First-principles data

Sr₃Ce₂ThP₆ [C2/m] by r2SCAN+rVV10 -> effective mass of electrons 45.00 m0
LaMg₂Zn₂Ga₂ [R3̄m] by DFT-r2SCAN -> average interband ε₂ between 800 and 2500 nm 23